Calculated properties

Substitutional arsenic on the oxygen site (As_O) in alpha-quartz silicon(IV) oxide (charge -1) was studied in r²SCAN, where its O Bader charge (mean of 2 atoms, 3.4 Å from defect centre) equals -1.62 e, its Bader effective charge of an individual Si atom at a distance of 3.5 Å from the defect center equals 3.22 e and its Bader effective charge of an individual O atom at a distance of 4.7 Å from the defect center equals -1.61 e.

Within r2SCAN on r2SCAN+rVV10 geometries, a surface O atom (bonded to H and Al, and to Nb of the adsorbate; 0.5 Å below the adsorbate-free surface's top heavy atom) beside intact adsorbed NbCl5 on a-Al2O3 functionalized with OH at 7.2 groups/nm² (coverage 0.90 per nm²) (remark: one small patch, and a learned potential made the glass; the surface is metastable, as it has a lower form) is found to have an atoms-in-molecules (AIM) charge on O in the ground state of -1.41 e and a final-state Bader charge of O, including the core-hole charge of -0.90 e.

Within r2SCAN on r2SCAN+rVV10 geometries, a surface O atom (bonded to 3 Hf, and to Mg of the adsorbate; 1.2 Å below the adsorbate-free surface's top heavy atom) beside intact adsorbed MgCp2 on OH-terminated m-HfO2(-111) (terminal OH: 2.3 nm⁻², bridging OH: 2.3 nm⁻²) (coverage 0.76 per nm²) (remark: partly dissociated, with a bond stretched by over 18%) is found to have an atoms-in-molecules (AIM) charge on O in the ground state of -1.42 e and a final-state Bader charge of O, including the core-hole charge of -0.86 e.